Simulation summary

| Formula | Case | Method | Remark | Result |
|---|---|---|---|---|
| an adlayer of atomic F on Al/Cu-terminated θ-CuAl2(101) | 1.41 nm² cell | optB88-vdW//rev-vdW-DF2 | not checked against measurements; the surface itself rearranges | E$_{form}$ per adsorbate (mean, 6.4 nm⁻², F$_2$(g) reference) -4.35 eV |
| α-cristobalite SiO$_2$(101) slab bearing 4.9 single silanols (≡Si-OH) per square nanometer of surface | band of the C-C stretch of CH bonded to two C and Ru (the lower in wavenumber of 2 such; one mode per cell) at the reacting site before the step O-Ru(C5H5)* + H2O → O-Ru(OH)* + CpH (earlier: RuCp2 binds at O-H and loses Cp as CpH), cell area 1.6 nm² | PBEsol | not checked against measurements | infrared intensity per cell for polarization perpendicular to the surface 6.6 km/mol |